compound, symmetry, case, method, result
WPt5, "P-62m, No. 189", at 1.5 GPa, r2SCAN, lattice constant a 4.807 Å; lattice constant c 4.553 Å; density 21.13 g/cm³; mean distance to the nearest neighbour 2.749 Å; shortest distance from Pt to its first shell of neighbours 2.726 Å; longest distance from Pt to its first shell of neighbours 2.800 Å
SnGeSe4, C2/m, +0.75% biaxial strain in the (100) plane, LDA, volume 23.0 Å³/atom